DFT results

Zr3Ni4Ge4 (#71)
functional: DFT-r2SCAN
average DOS within approximately ±0.4 eV of the Fermi level: 0.404 states/eV per atom

Nb4O5 (#137)
functional: MS2
average DOS within approximately ±0.4 eV of the Fermi level: 0.302 states/eV per atom

Zr8In4GaSn3 (#139)
functional: DFT-PBEsol
remark: doubtful
average DOS within approximately ±0.4 eV of the Fermi level: 0.605 states/eV per atom

Ti5Pb3 (P63/mcm), -1.2% uniaxial strain along [0001]
functional: mBEEF
average DOS within approximately ±0.4 eV of the Fermi level: 0.940 states/eV per atom

Au5Al2 (C2/c), on the lattice of Cd5Al2
functional: WC
average DOS within approximately ±0.4 eV of the Fermi level: 0.339 states/eV per atom

CoRhNi10 (#139), +2.25% shear strain between [001] and [110]
functional: mBEEF
average DOS within approximately ±0.4 eV of the Fermi level: 1.001 states/eV per atom
spin polarization P close to the Fermi level: -71.43 %
maximum local spin moment: 2.074 μB

VF3 (#221), spins 90° spiral
functional: DFT-PBEsol
average DOS within approximately ±0.4 eV of the Fermi level: 0.633 states/eV per atom
maximum local spin moment: 1.804 μB
energy with respect to the calculation started from parallel spins: 9.763 meV per V atom

Y5ScNi2Zn4 (#12)
functional: AM05
average DOS within approximately ±0.4 eV of the Fermi level: 0.736 states/eV per atom